We ran TPSS on BaCaTi2O6 in Amm2 and found that its calculated minimum direct band gap is 2.979 eV.
When Ta4WMo3N8 in C2/m (+2.25% (010) biaxial strain) is calculated with r²SCAN, the first-shell Mo bond distance (max.) is 2.251 angstrom and the strain component in the direction normal to (010) is -1.832 %.
When SnGeSi2O8 in P3 (+0.8% (0001) biaxial strain) is calculated with PBE, the directional harmonic mean hole mass ⟨1/m_h*⟩⁻¹ is 2.635 mₑ, the E(ε) − E(0) is 0.196 meV per atom and the average in-plane normal stress (+ tensile, − compressive) is 0.473 GPa.
When AgGaSeTe in Fmmm is calculated with MACE-MPA-0 (machine-learned potential), the mean atomic volume is 25.1 Å³ per atom.
We ran PBEsol on beta-tridymite SiO2 (strained +1.5% in shear between [1-100] and [11-20]) and found that its E(ε) − E(0) is 0.605 meV per atom and its stress in shear is 0.757 GPa.
When HfNbVSi6 in P2 is calculated with PBE, the mass density is 6.199 g/cm3, the average nearest-neighbour interatomic distance is 2.553 angstrom, the a-axis lattice constant is 4.762 angstrom, the b is 6.599 angstrom, the lattice constant c is 4.805 angstrom and the β angle of the conventional unit cell is 119.5 degrees.
We ran PBE on a 2D sheet of HfSe2 (biaxial strain ε_∥ = +0.8%) and found that its ionization potential (IP) is 5.83 eV.
When VSnSe4 in P-3m1 (uniaxial strain ε = +0.75% along [11-20]) is calculated with PBE+D3(BJ), the average transverse strain is -0.263 %.
When CdZn2S2Se in I-4m2 (uniaxial strain ε = +1% along [100]) is calculated with PBEsol (remark: doubtful), the static dielectric constant κ is 10.0.
We ran MACE-MPA-0 (machine-learned potential) on SbPbO2 in P63/mmc and found that its ΔE_f is -0.91 eV atom⁻¹.
When beta-Si3N4 (P63/m before relaxation) is calculated with HSE06@PBE, the calculated VBM–CBM gap is 5.71 eV. As measured, Si3N4 (amorphous) has a band gap of 5.0 eV (298 K).
When InAl3N4 in P3m1 (under 5 GPa) is calculated with PBEsol, the volumetric strain is -2.602 %.
When a 2D sheet of HfSnTe4 is calculated with PBEsol, the average nearest-neighbour interatomic distance is 2.874 angstrom, the vertical height h between the lowest and highest atoms is 3.535 angstrom, the a-axis lattice constant is 3.903 angstrom, the b is 7.115 angstrom and the Te-site bond length averaged over the 3 nearest neighbours is 2.909 angstrom.
When Ta3WSe8 in Imm2 is calculated with PBE+D3(BJ), the mean atomic volume is 21.0 Å³ per atom.
We ran PBEsol on SrCaZr2O6 in Fm-3m and found that its B_0 is 166 GPa.
When Pt3PdGe2Si2 in Pm (uniaxial strain ε = -0.8% along [001]) is calculated with r²SCAN, the calculated VBM–CBM gap is 0.00 eV.
We ran optB88-vdW on Rb5Cl3Br2 in Immm (+1% (001) biaxial strain, out-of-plane dimension fixed) (remark: doubtful) and found that its directional harmonic mean hole mass ⟨1/m_h*⟩⁻¹ is 1.998 mₑ.
When MgHgSe2 in P3m1 is calculated with PW91, the mean atomic volume is 28.8 Å³ per atom.
When ZnSiN2 in P3m1 (+2.25% shear strain between [11-20] and [1-100]) is calculated with PBE0@PBE, the calculated minimum direct band gap is 2.663 eV.
When a 2D sheet of MoSe2 (biaxial strain ε_∥ = -0.5%) is calculated with RPBE (remark: without LO-TO splitting), the top zone-centre optical mode is 330 cm^-1.
We ran LDA on W3MoSi8 in P2/m and found that its mean density of states in a window of roughly ±0.4 eV centred on E_F is 0.126 states/eV per atom.
When MgGeN2 in P3m1 (+0.5% (0001) biaxial strain) is calculated with PET-MAD-S 1.6 (machine-learned potential), the mean atomic volume is 12.1 Å³ per atom.
When VAs2 in P6_222 (in the VSi2 lattice) is calculated with optB86b-vdW, the mean density of states in a window of roughly ±0.2 eV centred on E_F is 0.612 states/eV per atom.
We ran PBE+D3(BJ) on tetragonal BiOCl in P4/nmm and found that its static dielectric constant κ is 40.0.